Simulation summary

PBE0-D3(BJ) predicts that the gas-phase reaction CrO → Cr + O has a Cr-O distance to the leaving ligand in the reactant of 1.602 Å, a total Wiberg-Mayer bond order to the leaving ligand of 1.89, a relaxed force constant of the bond that breaks of 559 N/m, a Bader charge on the leaving ligand in the reactant of -0.85 e and an electronic dissociation energy to unrelaxed fragments of 403 kJ/mol.
PBE0-D3(BJ) predicts that the gas-phase reaction Cr(tfac)3 → Cr(tfac)2 + tfac (tfac: trifluoroacetylacetonato) has a Cr-O distance to the leaving ligand in the reactant of 1.970 Å, a total Wiberg-Mayer bond order to the leaving ligand of 0.79, a Bader charge on the leaving ligand in the reactant of -0.66 e and an electronic dissociation energy to unrelaxed fragments of 482 kJ/mol.